Computed values

bare monoclinic HfO2(001), Cl atom (bonded to Hf, and to Hf of the surface; one of 2 alike) of intact adsorbed HfCl4, coverage 0.95 per nm²
functional: r²SCAN ΔSCF on r²SCAN+rVV10 geometries
remark: its lab check passed, but had no case like this; the surface is metastable, as it has a lower form; partly dissociated, with a bond stretched by over 18%; a bond of the surface opens
core-level Cl 2p3/2 binding energy (from the vacuum level of the adsorbate-free surface, calibrated to one measured line): 204.19 eV

CH3OH* dissociation to CH2OH* + H* on CH3/Ru(0001) with 5.9 CH3 species/nm², in-plane cell area 1.02 nm²
functional: RPBE//rev-vdW-DF2
reverse activation barrier from the separately adsorbed products: 0.94 eV
energy of the transition state less that on the clean surface, both relative to the gas: 0.38 eV

the gas-phase dissociative electron attachment e⁻ + ZrF4(NH3) → ZrF3(NH3)⁻ + F
functional: CCSD(T)//ωB97X-D3(BJ)
remark: not checked against measurements
thermochemical threshold energy at 0 K: 6.16 eV

orthorhombic-phase (100) Hf0.5Zr0.5O2 on top of a-SiO2, O atom (bonded to 2 Si at 1.65 to 1.68 Å and 1 La at 2.48 Å; bonded to the added La; 0.6 Å into the amorphous SiO2 from the interface) at an O vacancy with 2 La in place of Hf and Zr beside it (charge 0; 0.8 Å into the orthorhombic Hf0.5Zr0.5O2 from the interface) in a stack
functional: r²SCAN ΔSCF on HSE06 geometries
remark: atoms' shifts narrowly missed their lab check; one small model of the interface; the alloy is an ordered stand-in; includes a wider rearrangement of the stack; atoms move off their sites
core-level O 1s binding-energy shift (relative to the same atom without the defect): -0.06 eV

non-crystalline InGaZnO4 formed by cooling at 270 kelvin per picosecond, Zn atom (bonded to 4 O; 3.80 Å from the defect) at an O vacancy with one H 4.0 Å away (charge -1; as H on metal; the missing O was bonded to 2 In and 1 Ga; the metals nearest to the vacant site are Zn at 1.7 Å, In at 2.0 Å, In at 2.5 Å, Zn at 3.0 Å and Ga at 3.5 Å)
functional: HSE06 on r²SCAN geometries
remark: such values missed their lab check; a learned potential made the glass; it may ionize in a larger cell; metals trap two of the electrons, and in HSE06 such forms are almost never as stable as charge +1
quadrupole coupling C_Q of ⁶⁷Zn: -13.5 MHz

4H-CSi (space group P63mc), Sc_Si-F_i pair, 4H polytype, charge +1, spin 1/2, on the quasi-cubic site of Si, about Cs symmetry, nucleus: Sc with 1 F at 1.88 Å, 4 C at 2.06 to 2.20 Å and 3 Si at 2.60 Å, part of the defect, 2.17 Å from the atom with the most spin
functional: r²SCAN on HSE06 geometries
net spin on the atom (in its Voronoi cell): 0.092 electrons

BAs (space group F-43m) doped with Si to 1.1×10²¹ cm⁻³ (3.12% substitution of B), periodic charge-neutral doping, pristine r2SCAN lattice constants, SOC not included
functional: LAK on r²SCAN geometries
remark: not checked against measurements
Fermi level above the conduction band edge (undoped host with as many electrons in rigid bands): 0.292 eV
density of states at the Fermi level (undoped host with as many electrons in rigid bands): 6.6e+21 per eV per cm³

shorted thin-film capacitor of wurtzite-structured ZnO(0001) with Ti-terminated TiC(111) as top and bottom electrodes, 8-cation-layer monodomain film, rock-salt TiC electrodes strained to match it
functional: RPBE on r²SCAN+rVV10 geometries
remark: the same calculation in HSE06 missed its lab check; the electrode is strained by up to 5.7%; an interface reacted; sensitive to the k-mesh; a band edge is near the Fermi level in r2SCAN+rVV10, so carriers may spill into the film
electron barrier (interface that the polarization points away from): -1.23 eV
electron barrier (interface that the polarization points toward): 0.19 eV
hole barrier (interface that the polarization points away from): 2.14 eV
hole barrier (interface that the polarization points toward): 0.71 eV